Computed values

Within HSE06, VNbN₂ in #44 (+2.4% strain applied along the [001] axis) is found to have a mean density of states in a window of roughly ±0.2 eV centred on EF of 0.038 states/eV per atom.
V2AlC MAX phase in P63/mmc (+4.5% uniaxial strain along [1-100]) was studied in PBEsol, where its mean density of states in a window of roughly ±0.2 eV centred on EF equals 0.585 states/eV per atom, its strain energy equals 22.18 meV atom⁻¹ and its axial stress under uniaxial loading (tensile positive) equals 12.97 GPa.
Within HSE06, PbV₂ in #139 (in the Ta₂Pb lattice) is found to have a mean density of states in a window of roughly ±0.2 eV centred on EF of 0.560 states/eV per atom and a Fermi-surface average of vF of 3.757 10⁵ m/s.
gold (Au) in #166 was studied in HISS+SOC, where its mean density of states in a window of roughly ±0.2 eV centred on EF equals 0.247 states/eV per atom and its Fermi-surface average of vF equals 15.20 10⁵ m/s.